Relaxed structures from a DFT study of these cases:
- a 2-atom Sb cluster on α-cristobalite SiO2(101) with 2.4 OSiMe3 and 2.4 OH per nm²
- a single Sb adatom on α-cristobalite SiO2(101) with 2.4 OSiMe3 and 2.4 OH per nm²
- a 3-atom Sb cluster on α-cristobalite SiO2(101) with 2.4 OSiMe3 and 2.4 OH per nm²
- a 4-atom Sb cluster on α-cristobalite SiO2(101) with 2.4 OSiMe3 and 2.4 OH per nm²
- a 5-atom Sb cluster on α-cristobalite SiO2(101) with 2.4 OSiMe3 and 2.4 OH per nm²
- a 6-atom Sb cluster on α-cristobalite SiO2(101) with 2.4 OSiMe3 and 2.4 OH per nm²

They can include metastable forms and reference structures, such as a clean host or a free molecule. Learned potentials proposed many of the starting structures, and made any amorphous part.

A slab (C12H48O64Sb4Si36), relaxed in r2SCAN+rVV10 with the first 40 atoms held:
164
Lattice="12.8567 0 0 -2.0524 12.6918 0 0 0 30.6" pbc="T T F"
H 7.08 2.814 2
H 3.353 5.987 2
H -0.375 9.16 2
H 8.755 12.333 2
H 1.73 0.184 2.474
H 10.859 3.357 2.474
H 7.132 6.53 2.474
H 3.405 9.703 2.474
O 5.86 1.102 3.332
O 2.133 4.275 3.332
O 11.262 7.448 3.332
O 7.535 10.621 3.332
Si 6.589 2.542 3.355
Si 2.862 5.715 3.355
Si -0.866 8.888 3.355
Si 8.264 12.061 3.355
Si 2.254 0.294 3.843
O 9.266 0.518 3.774
Si 11.383 3.467 3.843
O 5.539 3.691 3.774
Si 7.656 6.64 3.843
O 1.812 6.864 3.774
Si 3.929 9.813 3.843
O 10.942 10.037 3.774
O 0 2.816 3.898
O 9.129 5.989 3.898
O 5.402 9.162 3.898
O 1.675 12.335 3.898
Si 5.232 0.017 4.345
O 2.383 1.84 4.29
Si 1.505 3.19 4.345
O 11.512 5.013 4.29
Si 10.634 6.363 4.345
O 7.785 8.186 4.29
Si 6.907 9.536 4.345
O 4.058 11.358 4.29
O 7.806 2.577 4.414
O 4.078 5.75 4.414
O 0.351 8.923 4.414
O 9.48 12.096 4.414
Si 9.103 1.722 4.835
Si 5.377 4.891 4.848
Si 1.649 8.069 4.84
O 10.41 2.671 4.867
O 6.681 5.845 4.866
O 2.957 9.016 4.865
Si 10.778 11.235 4.854
O -0.774 12.191 4.865
O 5.284 0.636 5.835
O 1.52 3.804 5.849
O 10.672 7 5.829
O 6.935 10.154 5.845
O 8.878 1.117 6.307
O 5.186 4.296 6.337
O 1.432 7.487 6.325
O 10.588 10.64 6.344
O 9.609 5.073 7.229
O 2.124 11.414 7.241
Si 4.843 0.193 7.322
O 0.485 1.894 7.303
Si 10.248 6.557 7.322
O 5.884 8.229 7.265
Si 6.513 9.716 7.341
Si 1.12 3.378 7.357
O 11.097 0.566 7.639
Si 9.602 1.156 7.744
O 7.378 3.767 7.745
O 3.638 6.942 7.67
Si 5.866 4.326 7.804
Si 2.141 7.531 7.772
O -0.105 10.1 7.784
Si -1.614 10.672 7.826
O 3.739 1.228 7.88
O 9.141 7.575 7.905
O 5.401 10.726 7.942
O 0.022 4.388 7.984
O 6.115 0.238 8.312
Si 12.547 0.882 8.287
O 9.7 2.668 8.314
O 2.415 3.44 8.319
Si 8.882 4.06 8.263
O 11.538 6.609 8.287
Si 5.107 7.231 8.275
O 7.78 9.771 8.335
Si 1.393 10.428 8.302
O 5.917 5.838 8.39
O 2.214 9.035 8.372
O -1.546 12.186 8.4
O 8.73 0.245 8.738
Si 3.637 2.521 8.846
O 4.998 3.394 8.79
O 1.285 6.602 8.763
O 10.354 9.754 8.811
Si 5.32 12.067 8.849
Si -0.081 5.745 8.863
Si 9.005 8.866 8.877
O 12.431 1.481 9.79
O 8.937 4.645 9.773
O 5.048 7.834 9.781
O 1.427 11.062 9.796
H 12.044 2.355 9.902
H 4.66 8.705 9.909
H 1.072 11.947 9.924
H 8.431 5.437 9.977
O 3.377 1.999 10.342
O -0.302 5.412 10.42
O 8.732 8.368 10.373
O 5.143 11.694 10.402
H 0.035 8.518 10.507
H 7.64 2.161 10.664
H 5.956 1.701 10.928
H 11.19 8.205 10.853
H 6.837 6.057 11.228
H 9.889 0.386 11.273
H 3.897 4.916 11.289
C -0.659 8.137 11.261
H 6.376 9.873 11.324
C 6.955 1.679 11.367
H 0.918 3.616 11.41
H 2.263 6.788 11.57
H 5.24 3.914 11.838
Si -0.173 6.412 11.754
Si 5.453 12.632 11.752
Si 3.149 2.615 11.874
Si 8.057 8.113 11.863
H 0.79 1.966 12.018
C 4.19 4.155 12.017
H 8.377 5.61 12.013
C 7.554 6.326 12.012
C 1.334 2.907 12.127
H -0.598 8.815 12.117
C 6.535 9.15 12.123
C 7.281 12.662 12.117
H 5.645 8.523 12.185
H 6.941 2.295 12.272
H 7.692 11.677 12.34
C 1.581 6.486 12.368
H 10.539 5.601 12.676
H 3.249 0.345 12.842
H 1.931 5.54 12.777
H 3.437 11.727 12.846
H 9.525 0.613 12.981
H 4.115 4.605 13.01
C 11.571 5.64 13.031
H 7.023 6.201 12.962
H 9.634 9.625 13.01
H 4.771 1.199 13.11
C 3.69 1.315 13.084
H 1.148 3.29 13.134
H 6.627 9.701 13.061
C 4.477 11.874 13.142
H 11.892 4.613 13.224
H 1.65 7.239 13.159
H 10.193 7.957 13.154
C 9.309 8.591 13.154
H 4.881 10.901 13.422
H 11.587 6.184 13.979
H 4.486 12.511 14.031
H 3.362 1.581 14.093
H 8.847 8.523 14.144
Sb 8.848 3.468 14.709
Sb 6.307 2.995 15.708
Sb 6.106 5.739 16.027
Sb 8.866 5.753 16.273

A slab (C12H48O64Sb4Si36), relaxed in r2SCAN+rVV10 with the first 40 atoms held:
164
Lattice="12.8567 0 0 -2.0524 12.6918 0 0 0 30.6" pbc="T T F"
H 7.08 2.814 2
H 3.353 5.987 2
H -0.375 9.16 2
H 8.755 12.333 2
H 1.73 0.184 2.474
H 10.859 3.357 2.474
H 7.132 6.53 2.474
H 3.405 9.703 2.474
O 5.86 1.102 3.332
O 2.133 4.275 3.332
O 11.262 7.448 3.332
O 7.535 10.621 3.332
Si 6.589 2.542 3.355
Si 2.862 5.715 3.355
Si -0.866 8.888 3.355
Si 8.264 12.061 3.355
Si 2.254 0.294 3.843
O 9.266 0.518 3.774
Si 11.383 3.467 3.843
O 5.539 3.691 3.774
Si 7.656 6.64 3.843
O 1.812 6.864 3.774
Si 3.929 9.813 3.843
O 10.942 10.037 3.774
O 0 2.816 3.898
O 9.129 5.989 3.898
O 5.402 9.162 3.898
O 1.675 12.335 3.898
Si 5.232 0.017 4.345
O 2.383 1.84 4.29
Si 1.505 3.19 4.345
O 11.512 5.013 4.29
Si 10.634 6.363 4.345
O 7.785 8.186 4.29
Si 6.907 9.536 4.345
O 4.058 11.358 4.29
O 7.806 2.577 4.414
O 4.078 5.75 4.414
O 0.351 8.923 4.414
O 9.48 12.096 4.414
Si 9.104 1.723 4.833
Si 5.377 4.892 4.846
Si 1.648 8.067 4.843
O 10.411 2.672 4.866
O 6.681 5.846 4.867
O 2.956 9.015 4.867
Si 10.778 11.234 4.857
O -0.774 12.19 4.866
O 5.271 0.628 5.839
O 1.541 3.8 5.848
O 10.682 7.007 5.828
O 6.914 10.161 5.844
O 8.885 1.124 6.308
O 5.19 4.294 6.333
O 1.427 7.48 6.327
O 10.592 10.637 6.348
O 9.647 5.054 7.195
Si 4.864 0.183 7.336
O 0.555 1.862 7.307
Si 10.274 6.541 7.318
O 5.88 8.229 7.262
Si 6.513 9.714 7.345
O 2.157 11.397 7.282
Si 1.163 3.358 7.356
O 11.134 0.593 7.606
Si 9.633 1.161 7.733
O 7.403 3.78 7.716
O 3.639 6.921 7.655
Si 5.888 4.326 7.79
Si 2.141 7.506 7.774
O -0.094 10.096 7.779
Si -1.609 10.654 7.83
O 3.758 1.204 7.918
O 9.158 7.536 7.925
O 0.046 4.352 7.971
O 5.417 10.711 7.999
Si 8.905 4.065 8.242
O 6.162 0.252 8.29
Si 12.578 0.875 8.283
O 9.71 2.667 8.323
O 2.459 3.438 8.316
O 11.564 6.577 8.284
Si 5.105 7.222 8.264
O 7.807 9.757 8.302
Si 1.401 10.403 8.319
O 5.928 5.836 8.381
O 2.218 9.007 8.38
O -1.549 12.162 8.421
O 8.785 0.223 8.721
O 5.044 3.374 8.775
O 1.298 6.568 8.771
O 10.369 9.719 8.81
Si 3.675 2.516 8.857
Si -0.063 5.701 8.862
Si 9.009 8.844 8.874
Si 5.354 12.085 8.861
O 8.957 4.688 9.739
O 12.447 1.482 9.782
O 5.034 7.825 9.77
O 1.42 11.004 9.827
H 12.085 2.368 9.887
H 8.431 5.472 9.922
H 4.617 8.683 9.893
H 1.033 11.871 9.986
O 3.433 2.04 10.373
O -0.292 5.313 10.404
O 8.69 8.367 10.368
O 5.174 11.8 10.432
H 7.893 2.25 10.546
H -0.115 8.391 10.622
H 11.027 7.999 10.773
H 6.195 1.925 10.903
H 3.533 5.118 10.901
H 6.679 6.09 11.063
H 10.058 0.378 11.164
H 6.312 9.892 11.225
C 7.211 1.845 11.296
C -0.872 7.963 11.288
H 5.05 4.368 11.408
H 0.846 3.505 11.474
Si 7.661 0.085 11.721
C 3.998 4.5 11.674
Si 3.204 2.823 11.829
Si -0.38 6.244 11.789
Si 7.935 8.091 11.818
C 7.346 6.327 11.897
C 9.5 0.002 12.024
H 0.975 1.834 12.01
H 8.143 5.584 11.951
H 2.024 6.81 11.974
C 6.476 9.22 12.066
H 7.286 2.493 12.175
C 1.376 2.84 12.156
H -0.941 8.621 12.158
H 5.562 8.641 12.211
H 7.8 11.684 12.238
H 10.287 5.269 12.396
H 3.959 5.059 12.611
C 1.272 6.369 12.633
H 6.747 6.215 12.806
H 9.756 0.631 12.882
C 11.262 5.354 12.88
H 3.571 12.171 12.945
H 1.647 5.411 12.989
H 6.63 9.832 12.956
H 3.725 0.804 13.147
H 5.125 1.882 13.099
H 11.625 4.339 13.066
H 9.549 9.442 13.105
C 4.039 1.85 13.171
H 1.155 3.146 13.182
H 9.996 7.737 13.182
C 9.153 8.426 13.181
C 4.637 12.15 13.175
H 4.902 11.121 13.421
H 1.164 7.029 13.498
Sb 1.111 10.356 13.682
H 11.13 5.843 13.848
Sb -1.248 11.883 13.945
H 6.846 0.072 14.065
H 3.753 2.25 14.147
H 8.648 8.344 14.148
Sb -0.852 9.616 15.578
Sb 0.711 11.931 15.987

A slab (C12H48O64Sb4Si36), relaxed in r2SCAN+rVV10 with the first 40 atoms held:
164
Lattice="12.8567 0 0 -2.0524 12.6918 0 0 0 30.6" pbc="T T F"
H 7.08 2.814 2
H 3.353 5.987 2
H -0.375 9.16 2
H 8.755 12.333 2
H 1.73 0.184 2.474
H 10.859 3.357 2.474
H 7.132 6.53 2.474
H 3.405 9.703 2.474
O 5.86 1.102 3.332
O 2.133 4.275 3.332
O 11.262 7.448 3.332
O 7.535 10.621 3.332
Si 6.589 2.542 3.355
Si 2.862 5.715 3.355
Si -0.866 8.888 3.355
Si 8.264 12.061 3.355
Si 2.254 0.294 3.843
O 9.266 0.518 3.774
Si 11.383 3.467 3.843
O 5.539 3.691 3.774
Si 7.656 6.64 3.843
O 1.812 6.864 3.774
Si 3.929 9.813 3.843
O 10.942 10.037 3.774
O 0 2.816 3.898
O 9.129 5.989 3.898
O 5.402 9.162 3.898
O 1.675 12.335 3.898
Si 5.232 0.017 4.345
O 2.383 1.84 4.29
Si 1.505 3.19 4.345
O 11.512 5.013 4.29
Si 10.634 6.363 4.345
O 7.785 8.186 4.29
Si 6.907 9.536 4.345
O 4.058 11.358 4.29
O 7.806 2.577 4.414
O 4.078 5.75 4.414
O 0.351 8.923 4.414
O 9.48 12.096 4.414
Si 9.104 1.723 4.833
Si 5.377 4.892 4.846
Si 1.647 8.067 4.842
O 10.411 2.672 4.866
O 6.681 5.846 4.867
O 2.956 9.016 4.867
Si 10.778 11.234 4.856
O -0.774 12.191 4.866
O 5.271 0.629 5.839
O 1.537 3.8 5.848
O 10.681 7.008 5.827
O 6.917 10.161 5.843
O 8.885 1.123 6.308
O 5.19 4.294 6.333
O 1.427 7.481 6.327
O 10.592 10.638 6.348
O 9.641 5.06 7.201
Si 4.859 0.188 7.336
O 0.544 1.87 7.312
Si 10.27 6.547 7.318
O 5.877 8.233 7.262
Si 6.511 9.718 7.344
O 2.149 11.403 7.282
Si 1.157 3.364 7.358
O 11.129 0.589 7.613
Si 9.63 1.162 7.735
O 7.401 3.78 7.722
O 3.638 6.921 7.656
Si 5.886 4.328 7.791
Si 2.14 7.51 7.774
O -0.096 10.095 7.784
Si -1.61 10.657 7.831
O 3.754 1.211 7.912
O 9.154 7.546 7.919
O 0.043 4.362 7.973
O 5.413 10.719 7.988
Si 8.904 4.066 8.245
O 6.154 0.255 8.294
Si 12.574 0.876 8.287
O 9.712 2.67 8.32
O 2.453 3.443 8.319
O 11.559 6.587 8.285
Si 5.103 7.224 8.264
O 7.8 9.762 8.308
Si 1.4 10.406 8.32
O 5.928 5.839 8.38
O 2.22 9.012 8.377
O -1.546 12.166 8.418
O 8.777 0.231 8.725
O 5.038 3.38 8.777
O 1.294 6.578 8.773
O 10.363 9.727 8.812
Si 3.67 2.521 8.856
Si -0.068 5.712 8.863
Si 9.005 8.85 8.874
Si 5.348 12.087 8.858
O 8.957 4.681 9.745
O 12.444 1.478 9.788
O 5.033 7.825 9.77
O 1.422 11.006 9.828
H 12.076 2.361 9.897
H 8.432 5.465 9.935
H 4.615 8.683 9.894
H 1.031 11.871 9.988
O 3.429 2.041 10.371
O -0.299 5.332 10.407
O 8.69 8.366 10.367
O 5.169 11.788 10.427
H 7.863 2.234 10.553
H -0.105 8.42 10.607
H 11.038 8.03 10.784
H 6.163 1.909 10.901
H 3.585 5.114 10.921
H 6.698 6.085 11.088
H 10.031 0.349 11.196
H 6.321 9.898 11.239
C 7.177 1.829 11.3
C -0.853 7.993 11.284
H 5.084 4.332 11.432
H 0.86 3.533 11.457
Si 7.627 0.07 11.727
C 4.033 4.482 11.692
Si 3.207 2.818 11.831
Si -0.354 6.276 11.785
Si 7.946 8.097 11.823
C 7.37 6.328 11.916
H 2.059 6.819 11.903
H 0.963 1.866 12.017
H 8.172 5.591 11.963
C 1.378 2.868 12.15
C 6.476 9.211 12.07
C 7.409 12.69 12.06
H 7.248 2.478 12.178
H 5.564 8.624 12.188
H -0.908 8.652 12.154
H 7.761 11.689 12.311
H 10.319 5.328 12.46
H 3.998 5.034 12.633
C 1.317 6.403 12.589
H 6.78 6.214 12.83
H 9.703 0.655 12.901
C 11.309 5.405 12.914
H 3.521 12.105 12.888
H 1.69 5.45 12.961
H 6.612 9.806 12.973
H 3.69 0.78 13.135
H 5.103 1.841 13.112
H 11.665 4.388 13.099
H 9.56 9.473 13.078
C 4.015 1.822 13.171
H 1.159 3.192 13.17
H 10.015 7.772 13.183
C 9.169 8.457 13.175
C 4.579 12.115 13.156
H 1.236 7.085 13.441
H 4.865 11.094 13.41
Sb 1.058 10.366 13.789
H 11.211 5.905 13.88
H 6.74 0.041 14.05
Sb -1.288 11.924 13.972
H 3.723 2.216 14.149
H 8.669 8.39 14.145
Sb -0.954 9.683 15.654
Sb 0.627 11.989 16.053

A slab (C12H48O64Sb4Si36), relaxed in PBEsol with the first 40 atoms held:
164
Lattice="12.8567 0 0 -2.0524 12.6918 0 0 0 30.6" pbc="T T F"
H 7.08 2.814 2
H 3.353 5.987 2
H -0.375 9.16 2
H 8.755 12.333 2
H 1.73 0.184 2.474
H 10.859 3.357 2.474
H 7.132 6.53 2.474
H 3.405 9.703 2.474
O 5.86 1.102 3.332
O 2.133 4.275 3.332
O 11.262 7.448 3.332
O 7.535 10.621 3.332
Si 6.589 2.542 3.355
Si 2.862 5.715 3.355
Si -0.866 8.888 3.355
Si 8.264 12.061 3.355
Si 2.254 0.294 3.843
O 9.266 0.518 3.774
Si 11.383 3.467 3.843
O 5.539 3.691 3.774
Si 7.656 6.64 3.843
O 1.812 6.864 3.774
Si 3.929 9.813 3.843
O 10.942 10.037 3.774
O 0 2.816 3.898
O 9.129 5.989 3.898
O 5.402 9.162 3.898
O 1.675 12.335 3.898
Si 5.232 0.017 4.345
O 2.383 1.84 4.29
Si 1.505 3.19 4.345
O 11.512 5.013 4.29
Si 10.634 6.363 4.345
O 7.785 8.186 4.29
Si 6.907 9.536 4.345
O 4.058 11.358 4.29
O 7.806 2.577 4.414
O 4.078 5.75 4.414
O 0.351 8.923 4.414
O 9.48 12.096 4.414
Si 9.105 1.72 4.848
Si 1.65 8.069 4.849
O 10.416 2.671 4.884
Si 5.379 4.89 4.861
O 6.688 5.846 4.882
O 2.964 9.016 4.882
Si 10.78 11.234 4.866
O -0.768 12.192 4.882
O 5.297 0.631 5.849
O 10.679 6.988 5.845
O 1.514 3.797 5.864
O 6.946 10.148 5.857
O 8.866 1.12 6.329
O 1.412 7.494 6.342
O 5.179 4.3 6.36
O 10.585 10.644 6.365
Si 4.866 0.183 7.346
O 0.491 1.882 7.335
O 9.627 5.056 7.269
Si 10.268 6.545 7.349
O 5.913 8.209 7.284
O 2.144 11.399 7.253
Si 1.13 3.37 7.385
Si 6.536 9.703 7.363
O 11.096 0.557 7.646
O 3.643 6.94 7.641
Si 9.598 1.153 7.772
O 7.377 3.77 7.761
Si 5.861 4.33 7.835
Si 2.145 7.533 7.786
O -0.094 10.101 7.796
O 3.753 1.212 7.917
O 9.15 7.558 7.94
Si -1.607 10.674 7.851
O 0.03 4.375 8.038
O 5.413 10.707 7.972
Si 12.538 0.879 8.325
O 2.433 3.435 8.346
Si 8.878 4.058 8.311
O 11.558 6.61 8.325
Si 5.097 7.235 8.298
Si 1.403 10.431 8.332
O 6.131 0.224 8.357
O 9.698 2.66 8.369
O 5.904 5.836 8.448
O 2.227 9.032 8.414
O 7.804 9.768 8.366
O -1.546 12.183 8.453
O 8.746 0.233 8.788
O 5.013 3.384 8.838
O 1.313 6.594 8.798
Si 3.648 2.507 8.891
Si -0.062 5.742 8.916
Si 9.026 8.852 8.918
O 10.382 9.741 8.851
Si 5.337 12.042 8.899
O 12.394 1.477 9.834
O 8.913 4.623 9.834
O 4.982 7.856 9.799
O 1.434 11.069 9.831
H 11.999 2.361 9.917
H 4.612 8.753 9.877
H 1.121 11.985 9.933
H 8.47 5.466 10.029
O 3.383 1.978 10.39
O 8.763 8.354 10.421
O -0.276 5.43 10.489
O 5.167 11.638 10.454
H 0.218 8.575 10.598
H 7.691 2.122 10.925
H 11.353 8.274 10.938
H 5.987 1.643 11.127
C -0.488 8.183 11.348
H 9.938 0.204 11.401
H 0.961 3.641 11.521
H 2.422 6.698 11.459
C 6.989 1.585 11.581
H 6.408 9.829 11.604
H 4.044 4.738 11.7
H 7.158 5.911 11.671
Si -0.023 6.443 11.814
Si 5.474 12.514 11.859
H 0.692 1.945 11.981
Si 3.105 2.439 11.976
Si 8.213 8.14 11.979
H 5.745 8.235 12.02
H 8.883 5.7 12.112
C 1.303 2.837 12.19
H -0.415 8.846 12.226
C 6.557 8.944 12.241
C 7.299 12.509 12.25
H 5.277 3.588 12.27
C 7.985 6.313 12.283
C 1.771 6.446 12.311
C 4.22 3.882 12.368
H 6.962 2.128 12.543
H 7.682 11.511 12.51
H 2.999 0.066 12.691
H 2.096 5.481 12.723
H 9.685 9.919 12.908
H 3.45 11.512 12.896
C 3.516 0.973 13.044
H 10.723 5.789 12.989
H 9.538 0.483 13.111
H 4.596 0.767 13.066
H 1.927 7.214 13.087
H 1.113 3.15 13.231
C 11.802 5.739 13.201
H 10.399 8.311 13.187
C 9.454 8.872 13.165
C 4.491 11.683 13.208
H 7.686 6.172 13.339
H 6.473 9.257 13.296
H 4.063 4.228 13.404
H 12.067 4.682 13.365
H 4.928 10.707 13.464
H 3.189 1.157 14.081
H -0.868 6.287 14.139
H 4.478 12.3 14.122
H 9.029 8.858 14.183
Sb 8.994 3.383 14.978
Sb 6.429 3.145 15.949
Sb 6.534 5.872 16.343
Sb 9.246 5.536 16.683

A slab (C12H48O64Sb4Si36), relaxed in rev-vdW-DF2 with the first 40 atoms held:
164
Lattice="12.8567 0 0 -2.0524 12.6918 0 0 0 30.6" pbc="T T F"
H 7.08 2.814 2
H 3.353 5.987 2
H -0.375 9.16 2
H 8.755 12.333 2
H 1.73 0.184 2.474
H 10.859 3.357 2.474
H 7.132 6.53 2.474
H 3.405 9.703 2.474
O 5.86 1.102 3.332
O 2.133 4.275 3.332
O 11.262 7.448 3.332
O 7.535 10.621 3.332
Si 6.589 2.542 3.355
Si 2.862 5.715 3.355
Si -0.866 8.888 3.355
Si 8.264 12.061 3.355
Si 2.254 0.294 3.843
O 9.266 0.518 3.774
Si 11.383 3.467 3.843
O 5.539 3.691 3.774
Si 7.656 6.64 3.843
O 1.812 6.864 3.774
Si 3.929 9.813 3.843
O 10.942 10.037 3.774
O 0 2.816 3.898
O 9.129 5.989 3.898
O 5.402 9.162 3.898
O 1.675 12.335 3.898
Si 5.232 0.017 4.345
O 2.383 1.84 4.29
Si 1.505 3.19 4.345
O 11.512 5.013 4.29
Si 10.634 6.363 4.345
O 7.785 8.186 4.29
Si 6.907 9.536 4.345
O 4.058 11.358 4.29
O 7.806 2.577 4.414
O 4.078 5.75 4.414
O 0.351 8.923 4.414
O 9.48 12.096 4.414
Si 9.104 1.718 4.852
O 10.418 2.671 4.893
Si 5.378 4.887 4.867
O 6.689 5.846 4.893
Si 1.649 8.066 4.857
O 2.965 9.016 4.893
Si 10.779 11.231 4.874
O -0.767 12.192 4.892
O 5.292 0.64 5.847
O 10.677 7.007 5.84
O 1.516 3.811 5.861
O 6.934 10.158 5.858
O 8.861 1.101 6.328
O 1.408 7.475 6.346
O 5.178 4.28 6.363
O 10.583 10.625 6.371
O 9.579 5.085 7.246
Si 4.821 0.211 7.34
O 0.456 1.901 7.326
Si 10.224 6.577 7.339
O 5.854 8.237 7.288
O 2.093 11.424 7.262
Si 1.093 3.395 7.379
Si 6.486 9.734 7.363
O 11.088 0.515 7.666
O 3.624 6.888 7.68
Si 9.597 1.143 7.772
O 7.372 3.723 7.791
Si 5.862 4.316 7.841
Si 2.134 7.518 7.797
O -0.111 10.056 7.837
O 3.698 1.26 7.864
O 9.098 7.604 7.9
Si -1.619 10.661 7.866
O 5.357 10.753 7.948
O -0.024 4.412 7.993
Si 12.537 0.871 8.324
O 9.738 2.667 8.333
Si 8.885 4.051 8.299
O 11.497 6.642 8.344
Si 5.09 7.218 8.304
Si 1.395 10.419 8.343
O 6.073 0.269 8.374
O 2.377 3.472 8.374
O 5.944 5.84 8.422
O 2.252 9.033 8.395
O 7.738 9.8 8.394
O -1.516 12.187 8.436
O 8.707 0.265 8.794
O 4.975 3.406 8.849
O 1.263 6.618 8.817
Si 3.604 2.528 8.88
Si -0.115 5.759 8.909
Si 8.969 8.874 8.919
O 10.329 9.767 8.871
Si 5.287 12.08 8.895
O 12.402 1.467 9.839
O 8.953 4.625 9.825
O 4.997 7.817 9.822
H 11.971 2.332 9.944
H 4.555 8.676 9.939
O 1.443 11.045 9.853
H 8.456 5.433 10.034
H 1.093 11.943 9.989
O 3.347 1.959 10.372
O 8.7 8.334 10.411
O -0.328 5.412 10.476
O 5.125 11.686 10.457
H 0.062 8.561 10.602
H 7.741 2.197 10.804
H 11.197 8.237 10.91
H 6.032 1.734 10.978
H 9.946 0.273 11.282
C -0.653 8.163 11.34
H 3.891 4.879 11.375
H 6.883 5.972 11.382
H 6.297 9.821 11.41
C 7.018 1.692 11.463
H 0.883 3.592 11.469
H 2.287 6.749 11.588
Si -0.17 6.424 11.82
Si 5.488 12.62 11.819
Si 3.117 2.562 11.926
H 5.234 3.853 11.928
Si 8.046 8.1 11.932
H 0.739 1.929 12.08
C 4.175 4.099 12.099
H 8.481 5.605 12.116
C 7.623 6.289 12.135
C 1.297 2.871 12.187
H 5.604 8.4 12.214
H -0.607 8.828 12.217
C 6.473 9.072 12.19
C 7.331 12.599 12.155
H 6.966 2.278 12.396
C 1.603 6.496 12.412
H 7.711 11.601 12.411
H 3.224 0.251 12.826
H 10.547 5.606 12.792
H 1.944 5.56 12.87
H 3.475 11.694 12.944
H 9.61 0.579 13
H 9.612 9.704 12.999
C 3.646 1.226 13.118
H 4.09 4.533 13.108
C 11.593 5.653 13.126
H 7.132 6.165 13.115
H 4.736 1.126 13.172
H 1.124 3.257 13.205
H 1.689 7.293 13.169
C 9.293 8.67 13.204
H 6.529 9.591 13.157
C 4.52 11.871 13.235
H 11.924 4.623 13.332
H 10.19 8.042 13.251
H 4.947 10.91 13.547
H 3.279 1.458 14.131
H 11.627 6.217 14.071
H 4.521 12.54 14.11
H 8.819 8.656 14.199
Sb 8.712 3.43 14.937
Sb 6.112 3.234 15.914
Sb 6.212 6.005 16.194
Sb 8.958 5.694 16.541
